Computed values

We ran rev-vdW-DF2 on Si adatom on the Al-terminated (110) surface of Al3Ti and found that its minimum bond length from adsorbed-species silicon to surface aluminum is 2.45 angstrom.